Q: What does DFT-HSE06 give for orthorhombic Cd3S2Se (space group No. 44)?
A: The computed E_g (direct) is 1.807 eV.

Task: estimate the PET-MAD-S 1.6 (machine-learned potential) result for tetragonal K2Li2SSe (space group No. 99).
Answer: elastic constant C44 14.45 GPa, polycrystalline Poisson's ratio ν (Hill average) 0.248, polycrystalline longitudinal sound velocity 4.448 km/s, transverse sound velocity v_t of the polycrystalline aggregate 2.575 km/s and Debye temperature from elastic constants 299.4 K